* Ca2CuLaSe4 [Cmcm, No. 63]: r²SCAN+rVV10 density of states effective mass for electrons 0.49 m_0, effective conduction band density of states (300 K) 8.5e+18 cm^-3, ΔE to next CB 0.31 eV, m_h 0.90 m_0, effective hole mass for density of states calculations 1.2 m_0, 300 K effective density of valence-band states N_V 3.2e+19 cm^-3
* Cl4CsInMn [P2_1/m, No. 11]: r²SCAN+U+rVV10 density of states effective mass for electrons 2.4 m_0, effective conduction band density of states (300 K) 9.6e+19 cm^-3, CB1–CB2 separation within the CBM spin channel 0.40 eV, m_h 1.6 m_0, effective hole mass for density of states calculations 4.6 m_0, 300 K effective density of valence-band states N_V 2.5e+20 cm^-3
* FFeLiNaO4P [Pnma, No. 62]: r²SCAN+U density of states effective mass for electrons 9.1 m_0, effective conduction band density of states (300 K) 6.9e+20 cm^-3, CB1–CB2 separation within the CBM spin channel 0.00 eV, separation between the spin-up and spin-down conduction band minima 0.23 eV, m_h 10 m_0, effective hole mass for density of states calculations 8.8 m_0
* MoNiO9P2 [Pnma, No. 62]: r²SCAN+U density of states effective mass for electrons 6.6 m_0, effective conduction band density of states (300 K) 4.3e+20 cm^-3, CB1–CB2 separation within the CBM spin channel 0.00 eV, separation between the spin-up and spin-down conduction band minima 0.10 eV, m_h 4.7 m_0, effective hole mass for density of states calculations 5.0 m_0
* C2H8MnN10 [P21]: r²SCAN+rVV10 density of states effective mass for electrons 2.9 m_0, effective conduction band density of states (300 K) 1.2e+20 cm^-3, CB1–CB2 separation within the CBM spin channel 0.01 eV, m_h 9.3 m_0, effective hole mass for density of states calculations 10 m_0, 300 K effective density of valence-band states N_V 8.1e+20 cm^-3
* P2PuS6 [P4_2/m, No. 84]: r²SCAN+rVV10 density of states effective mass for electrons 9.5 m_0, effective conduction band density of states (300 K) 7.4e+20 cm^-3, CB1–CB2 separation within the CBM spin channel 0.01 eV, m_h 3.6 m_0, effective hole mass for density of states calculations 3.2 m_0, 300 K effective density of valence-band states N_V 1.5e+20 cm^-3
* ZnNiPtO4 [Imma]: r²SCAN+U density of states effective mass for electrons 0.48 m_0, effective conduction band density of states (300 K) 8.3e+18 cm^-3, CB1–CB2 separation within the CBM spin channel 0.94 eV, m_h 2.4 m_0, effective hole mass for density of states calculations 6.0 m_0, 300 K effective density of valence-band states N_V 3.7e+20 cm^-3
* NpTe6Tl3Y2 [C2/m, No. 12]: r²SCAN+rVV10 density of states effective mass for electrons 2.8 m_0, effective conduction band density of states (300 K) 1.1e+20 cm^-3, CB1–CB2 separation within the CBM spin channel 0.10 eV, m_h 0.29 m_0, effective hole mass for density of states calculations 0.28 m_0, 300 K effective density of valence-band states N_V 3.8e+18 cm^-3
* CsAc(SO4)2 [P21/m]: DFT-r2SCAN density of states effective mass for electrons 0.50 m_0, effective conduction band density of states (300 K) 8.9e+18 cm^-3, ΔE to next CB 0.61 eV, m_h 7.1 m_0, effective hole mass for density of states calculations 8.8 m_0, 300 K effective density of valence-band states N_V 6.6e+20 cm^-3
* BaSi2O2N2 [Cmc21]: DFT-r2SCAN density of states effective mass for electrons 1.3 m_0, effective conduction band density of states (300 K) 3.9e+19 cm^-3, ΔE to next CB 1.97 eV, m_h 2.8 m_0, effective hole mass for density of states calculations 2.5 m_0, 300 K effective density of valence-band states N_V 9.7e+19 cm^-3
* MnIn2CrO6 [P1]: r²SCAN+U density of states effective mass for electrons 3.9 m_0, effective conduction band density of states (300 K) 1.9e+20 cm^-3, CB1–CB2 separation within the CBM spin channel 0.94 eV, m_h 3.4 m_0, effective hole mass for density of states calculations 4.3 m_0, 300 K effective density of valence-band states N_V 2.2e+20 cm^-3
* Ce3FeAlS7 [P63]: DFT-r2SCAN density of states effective mass for electrons 8.2 m_0, effective conduction band density of states (300 K) 5.8e+20 cm^-3, CB1–CB2 separation within the CBM spin channel 0.20 eV, separation between the spin-up and spin-down conduction band minima 0.01 eV, effective hole mass for density of states calculations 20 m_0, 300 K effective density of valence-band states N_V 2.3e+21 cm^-3
* B2Ba2ClLuO6 [P2_1/m, No. 11]: DFT-r2SCAN density of states effective mass for electrons 1.4 m_0, effective conduction band density of states (300 K) 4.2e+19 cm^-3, ΔE to next CB 0.01 eV, m_h 3.8 m_0, effective hole mass for density of states calculations 4.9 m_0, 300 K effective density of valence-band states N_V 2.7e+20 cm^-3
* Ce2K2S6V [C2/m, No. 12]: r²SCAN+rVV10 density of states effective mass for electrons 16 m_0, effective conduction band density of states (300 K) 1.6e+21 cm^-3, CB1–CB2 separation within the CBM spin channel 0.00 eV, separation between the spin-up and spin-down conduction band minima 0.32 eV, m_h 23 m_0, effective hole mass for density of states calculations 14 m_0
* Li2MnO4Si [Pmn2_1, No. 31]: r²SCAN+U density of states effective mass for electrons 0.50 m_0, effective conduction band density of states (300 K) 8.9e+18 cm^-3, CB1–CB2 separation within the CBM spin channel 1.27 eV, m_h 21 m_0, effective hole mass for density of states calculations 20 m_0, 300 K effective density of valence-band states N_V 2.2e+21 cm^-3
* CeI4O12 [P4_2/n, No. 86]: r²SCAN+rVV10 density of states effective mass for electrons 27 m_0, effective conduction band density of states (300 K) 3.6e+21 cm^-3, ΔE to next CB 0.00 eV, m_h 3.7 m_0, effective hole mass for density of states calculations 4.3 m_0, 300 K effective density of valence-band states N_V 2.2e+20 cm^-3